{"compound": "one Cd atom on free-standing monolayer h-BN with a four-atom hole (one N and its three neighbours) whose 6 rim atoms are replaced by O", "system": "at the transition state for passing through", "method": "r²SCAN+rVV10", "deformation energy of the sheet [eV]": 0.25}
{"compound": "SiMe4 adsorbed on fluorinated bixbyite Y2O3(111), with 3.1 bridging F per nm²", "system": "undissociated, 0.52 molecules/nm²", "method": "r²SCAN+rVV10", "shortest bond from adsorbate C to surface Y [Å]": 3.05}
{"compound": "amorphous In-Ga-Zn oxide (In:Ga:Zn = 2:1:3)", "system": "In atom (bonded to 5 O; to 6 O without the defect; 3.80 Å from the defect) at interstitial H (charge -1; as a hydroxyl; nearest metals In at 2.3 Å, In at 2.5 Å, Zn at 2.5 Å, Zn at 2.6 Å and Zn at 2.7 Å)", "method": "r²SCAN", "remark": "such values missed their lab check, which had only other elements; a learned potential made the glass; metals trap two of the electrons, and in HSE06 such forms are almost never as stable as charge +1", "quadrupole coupling C_Q of ¹¹⁵In [MHz]": 139, "field-gradient asymmetry η": 0.48}
{"compound": "gas-phase dissociation PtF(acac) → Pt(acac) + F", "system": "acac: acetylacetonato", "method": "PBE0-D3(BJ)//ωB97X-D3(BJ)", "remark": "not checked against measurements", "bond dissociation energy at 0 K [eV]": 4.41}
{"compound": "a-SiO2 (1.4 free OH nm⁻²)", "system": "etch step (*O)3SiF + H2O(g) → (*O)2SiF(OH) + *OH (H2O breaking the Si-O back bond), site: Si, initial bonds: F 1.58 Å, O 1.63 Å, O 1.63 Å, O 1.65 Å, bond broken: 1.65 Å, cell area: 1.45 nm²", "method": "transition-state theory on r²SCAN+rVV10", "remark": "this method missed its lab check on barriers; a higher saddle may lie on the way; one patch of a glass that a learned potential made; one site of one small amorphous model; the barrier may be largely the molecule's release from another site; the surface is metastable, as it has a lower form", "log10 of the rate of crossing the barrier in s⁻¹ (from the gas at 1 Torr, per free site, 250 °C)": -2.6, "log10 of the rate of crossing the barrier in s⁻¹ (from the gas at 1 Torr, per free site, 600 °C)": -0.9, "log10 of the rate constant of crossing the barrier in s⁻¹ (from the adsorbed state, 25 °C)": -9.2, "log10 of the rate constant of crossing the barrier in s⁻¹ (from the adsorbed state, 250 °C)": 0.2, "log10 of the rate constant of crossing the barrier in s⁻¹ (from the adsorbed state, 600 °C)": 5.1}
{"compound": "diamond cubic Si", "space_group": "Fd-3m", "system": "S–O complex (S_Si–O_i), ground-state structure at each charge state q", "method": "r²SCAN", "relaxation volume (charge +1, Fermi level at the valence band top) [Å³]": 12.9, "relaxation volume (charge +1, Fermi level at the conduction band bottom) [Å³]": 10.1, "slope of the formation energy with tensile biaxial strain in the (001) plane (charge +1, Fermi level at the valence band top, minimum over orientations) [meV/%]": -112, "slope of the formation energy with tensile biaxial strain in the (001) plane (charge +1, Fermi level at the valence band top, maximum over orientations) [meV/%]": -86, "slope of the formation energy with tensile strain under uniaxial stress along [110] (charge +1, Fermi level at the valence band top, minimum over orientations) [meV/%]": -142, "slope of the formation energy with tensile strain under uniaxial stress along [110] (charge +1, Fermi level at the valence band top, maximum over orientations) [meV/%]": 37}
{"compound": "MgO", "space_group": "Fm-3m", "system": "B–Sc complex (B_Mg–Sc_Mg), charge +1, spin 1/2, about Cs symmetry, nucleus: O with 1 B at 1.53 Å and 5 Mg at 2.09 to 2.40 Å, 1.53 Å from the atom with the most spin, mean of 2 alike", "method": "HSE", "principal ¹⁷O hyperfine value (smallest in size) [MHz]": -52.5, "principal ¹⁷O hyperfine value (middle in size) [MHz]": -52.9, "principal ¹⁷O hyperfine value (largest in size) [MHz]": -70.7, "core-polarization part of the isotropic ¹⁷O hyperfine coupling [MHz]": 2.87}
{"compound": "Ta in place of one Ti atom 2.8 Å below the Si/Ti-terminated C54-TiSi2(131) surface", "system": "axes a < b < c", "method": "rev-vdW-DF2", "height of Ta above the clean surface's top atoms [Å]": -2.82, "displacement of Ta from the lattice site [Å]": 0.00, "distance from Ta to the nearest Si [Å]": 2.59, "distance from Ta to the nearest Ti [Å]": 3.11, "Bader charge of Ta [e]": 0.74, "largest displacement of a host atom [Å]": 0.05}
{"compound": "amorphous InGaZnO_x (In/Ga/Zn molar ratio 4/1/1)", "system": "O atom (bonded to 2 In and 1 Ga; 2.68 Å from the defect) at an O vacancy with one H 4.2 Å away (charge -1; as H on metal; the missing O was bonded to 1 In and 2 Ga; the metals nearest to the vacant site are Zn at 1.7 Å, In at 1.8 Å, In at 2.3 Å, In at 2.4 Å and Ga at 3.5 Å)", "method": "r²SCAN", "remark": "such values missed their lab check; a learned potential made the glass; metals trap two of the electrons, and in HSE06 such forms are almost never as stable as charge +1", "quadrupole coupling C_Q of ¹⁷O [MHz]": 5.36, "field-gradient asymmetry η": 0.65}
{"compound": "dissociation of adsorbed WOCl4 into adsorbed WCl4 and O on Cl-covered, Si-terminated tetragonal WSi2(112) (6.4 Cl nm⁻²)", "system": "surface cell area 1.24 nm²", "method": "harmonic transition-state theory on RPBE//rev-vdW-DF2", "remark": "the surface itself rearranges; the layer has a lower arrangement that the search missed; the saddle has no imaginary mode on a rigid slab; the layer rearranges into a higher form than its reference, and a lower one may exist; may include a further rebuilding of the surface; DFT didn't follow the whole path; the saddle is mainly another motion than the bond's breaking; may be too fast, as any rise to the separated fragments isn't counted; the reactant is unbound in this method, so this means little", "log10 of the forward rate constant in s⁻¹ (200 °C)": -17.6, "log10 of the forward rate constant in s⁻¹ (300 °C)": -12.6, "log10 of the forward rate constant in s⁻¹ (400 °C)": -9.0}
{"compound": "a-InGaZnO4", "system": "O atom (neighbours Ga at 1.87 Å (which has 5 O), In at 1.99 Å (5 O), In at 2.17 Å (6 O); 2.56 Å from the defect) at an O vacancy (charge +2; the missing O was bonded to 2 In and 2 Ga; nearest metals In at 2.2 Å, Ga at 2.3 Å, Ga at 2.4 Å, In at 2.7 Å and Ga at 3.3 Å), spectral broadening 1 eV, measured ZnO peak used as the energy calibration standard", "method": "r²SCAN with a full core hole", "remark": "such values missed their lab check; a learned potential made the glass", "onset of the O K-edge absorption (where the cross-section reaches 0.25 Mb) [eV]": 530.88, "centroid of the O K-edge absorption (over 528 to 548 eV) [eV]": 538.56, "peak energy of the O K-edge absorption (1st of 3 peaks) [eV]": 534.5, "peak energy of the O K-edge absorption (2nd of 3 peaks) [eV]": 537.6, "peak energy of the O K-edge absorption (3rd of 3 peaks) [eV]": 540.4}
{"compound": "WCl5(ads) on clean Pd(111)", "system": "undissociated, 0.95 molecules/nm²", "method": "r²SCAN+rVV10", "shortest bond from adsorbate W to surface Pd [Å]": 2.63, "shortest bond from adsorbate Cl to surface Pd [Å]": 2.40, "largest change in W-Cl bond length on adsorption [Å]": 0.206}